Calculated properties

r²SCAN gives Li$_{2}$Ru$_{2}$B$_{3}$ (I4/mmm) a magnetic moment of 0.00 μ_B/atom.

r²SCAN predicts that CoRh2 (Pnma) has a magnetic moment of 1.09 μ_B/atom.